| Formula | Space group | Case | Method | Remark | Result |
|---|---|---|---|---|---|
| Y4NbN5 | I4 | (110) slab, 5.3 Å film | HSE06 | - | DOS near E_F (about ±0.2 eV) 0.280 states/eV per atom |
| Pb2HgS2I2 | C2/m | - | GGA-PBEsol | doubtful | directional harmonic mean hole mass ⟨1/m_h*⟩⁻¹ 1.162 m_0 |
| ZrTi5C6 | P-3m1 | V substituting for Ti (site 1 of 3), 20% V | r²SCAN | - | DOS near E_F (about ±0.4 eV) 0.224 states/eV per atom |
| MgBeSe2 | I-42d | As substituting for Se, 1 in 16 | TASK | - | total magnetization of the cell 0.994 μB; maximum local spin moment 0.365 μB |
| Mg3InLa2PtLi | Cm | - | r²SCAN | - | formation energy per atom -0.5 eV atom⁻¹ |
| CdTe | - | substitutional Sr impurity at the Cd site, 1 in 16 | r2SCAN-L | doubtful: it includes the strain energy of another functional's geometry | ΔE_sub -1.9 eV |
| ZrS2Br2 | P-1 | 2D slab, 4 layers | rev-vdW-DF2 | - | electron affinity (EA) 4.8 eV |
| MgZn2F6 | P-31m | - | GGA-PBEsol | - | elastic stiffness coefficient c13 76.46 GPa; elastic stiffness coefficient c33 116.1 GPa; elastic stiffness coefficient c44 53.77 GPa; ν_VRH 0.317; polycrystalline P-wave velocity 5.890 km/s; transverse sound velocity v_t of the polycrystalline aggregate 3.048 km/s |